Calculations on lithium strontium aluminum oxide (LiSr2AlO4) [Cmc2_1] with DFT-HSE06 yield a theoretical least direct gap of 4.75 eV.
With a study of an altermagnet's splitting in HSE06 (with r2SCAN's k-mesh correction), we obtain for CoICl [Cc] (remark: from a coarse k-mesh) a mean altermagnetic splitting in HSE06 of 0.078 eV.